Compound; Space group; Method; Interband ε2 (0.5 eV); Interband ε2 (0.75 eV); Interband ε2 (1 eV); Interband ε2 (1.25 eV); Interband ε2 (1.5 eV); Interband ε2 (2 eV)
MgAg4; C2/m; DFT-r2SCAN; 82; 21; 8.4; 4.4; 2.7; 1.6